DFT results

Task: estimate the r2SCAN-D4//rev-vdW-DF2 result for gaseous CuC10H17N2 in the saturated vapor over solid Cu2(C10H17N2)2 (C10H17N2 has SMILES CC1(C)CC2CC(C)(C)[N-]C2=N1) (molecular crystal, space group Pbca, Z = 4) (remark: the same calculation in rev-vdW-DF2 missed its lab check on differences between like compounds; melting and decomposition are ignored; this method overstates metal-organics' vapor pressures, on average over tenfold).
Answer: mole fraction (at the temperature where the vapor pressure is 1 Torr) 2.3e-23

Q: What does rev-vdW-DF2 give for gaseous AlC4H13N2 in the saturated vapor over solid Al2(C2H7N2)2(Me)4 (C2H7N2 has SMILES CN(C)[NH-]) (hypothetical molecular solid isotypic with the gallium analogue, P1̄, Z(primitive) = 1) (remark: this method missed its lab check on differences between like compounds; melting and decomposition are ignored; this method overstates metal-organics' vapor pressures, on average over tenfold; a very soft mode may overstate the entropy and pressure; this functional's sublimation energies depend on the pseudopotentials)?
A: The mole fraction (at the temperature where the vapor pressure is 1 Torr) is 3.8e-09.

Task: estimate the r2SCAN+rVV10//rev-vdW-DF2 result for gaseous Zn2(C10H24N3O)2(Me)2 in the saturated vapor over solid Zn2(C10H24N3O)2(Me)2 (C10H24N3O has SMILES CN(C)CC([O-])(CN(C)C)CN(C)C) (crystal of discrete molecules packed in P21/c, 2 f.u. in the primitive cell) (remark: the same calculation in rev-vdW-DF2 missed its lab check on differences between like compounds; melting and decomposition are ignored).
Answer: mole fraction (at the temperature where the vapor pressure is 1 Torr) 0.76

Task: estimate the r2SCAN-D4//rev-vdW-DF2 result for gaseous NbCl4F in the saturated vapor over solid Nb4Cl16F4 (P1̄ molecular crystal with 1 formula unit in the primitive unit cell) (remark: the same calculation in rev-vdW-DF2 missed its lab check on differences between like compounds; melting and decomposition are ignored).
Answer: mole fraction (at the temperature where the vapor pressure is 1 Torr) 1